{"formula": "Ag₂Zn₅Ga", "sg": "I4mm", "xc": "r2SCAN meta-GGA", "Ag 4d PDOS at E_F (states/eV/Ag atom)": 0.043, "Zn 3d PDOS at E_F (states/eV/Zn atom)": 0.006, "Ga 4s PDOS at E_F (states/eV/Ga atom)": 0.089, "Ga 4p PDOS at E_F (states/eV/Ga atom)": 0.27}
{"formula": "CoAuTe₄", "sg": "C2/m", "xc": "r2SCAN+rVV10", "spectral reflectance R(λ) at 450 nm [%]": 57, "spectral reflectance R(λ) at 550 nm [%]": 63, "spectral reflectance R(λ) at 633 nm [%]": 65, "spectral reflectance R(λ) at 650 nm [%]": 65}
{"formula": "SrLa2Cu6", "sg": "P6/mmm", "xc": "r2SCAN meta-GGA", "G [GPa]": 16.3, "E-modulus [GPa]": 45.2, "Poisson's ratio σ": 0.38, "ρ_calc [g/cm^3]": 6.54, "bulk modulus (K) [GPa]": 62.1, "universal anisotropy": 0.23}
{"formula": "Ca₂Ir₃PdSn₄", "sg": "P-4m2", "xc": "r2SCAN meta-GGA", "iridium 5d occupation number per atom": 8.3, "Ir 5d-band center vs. E_F (occupied states) [eV]": -2.58, "palladium 4d occupation number per atom": 9.4, "Pd 4d-band center vs. E_F (occupied states) [eV]": -3.48, "tin 5s occupation number per atom": 1.4, "Sn 5s-band center vs. E_F (occupied states) [eV]": -8.04}
{"formula": "Y₃Cu₄Si₂", "sg": "C2/m", "xc": "r2SCAN meta-GGA", "mean atomic volume [Å^3/atom]": 18}
{"formula": "Ba3Ag2In4", "sg": "C2/m", "xc": "r2SCAN meta-GGA", "average Bader volume of Ba [Å3]": 29.1, "average Bader volume of Ag [Å3]": 31.4, "average Bader volume of In [Å3]": 34.1}
{"formula": "AgAu₂Sn₄", "sg": "C2/m", "xc": "r2SCAN meta-GGA", "plasma energy ħω_p [eV]": 6.11, "Fermi-surface rms average of v_F [×10⁵ m/s]": 9.80, "ρλ [×10⁻¹⁶ Ω m²]": 13.7, "minimum unscreened plasma frequency [eV]": 4.80, "ω_p,max [eV]": 7.13, "ρλ product along the best axis [×10⁻¹⁶ Ω m²]": 10.7}
{"formula": "ZrNbMn₂", "sg": "I4/mmm", "xc": "r2SCAN meta-GGA", "largest magnetic moment from the spin density integrated over an atomic sphere [Bohr magnetons]": 3.56}